DFT results

At the r²SCAN+rVV10 level, HfSc2MgTe6 [P-31m] (element: Te) shows an energy of a vacancy of Te in a face of 3.39 eV.
At the r²SCAN+D4 level, Lu2Te3 [C2/m] shows an energy of a vacancy of Te in a face of 3.62 eV.